Computed values

1. vanadium mononitride (P-6m2), migration of the silver interstitial: optB86b-vdW on r2SCAN geometries (remark: not checked against measurements) energy of the true interstitial relative to the lowest-energy configuration, in which it occupies a host site 0.91 eV